Computed values

amorphous InGaZnO4 with a low mass density of 5.24 g cm⁻³, O atom (bonded to 1 In and 2 Ga; 3.10 Å from the defect) at interstitial H (charge -1; as H on metal; nearest metals Ga at 1.6 Å, Zn at 1.8 Å, Ga at 3.0 Å, Zn at 3.2 Å and Ga at 3.3 Å) by DFT-r2SCAN (remark: such values missed their lab check; a learned potential made the glass; usually not the lowest form at this charge) => quadrupole coupling C_Q of ¹⁷O 4.71 MHz, field-gradient asymmetry η 0.39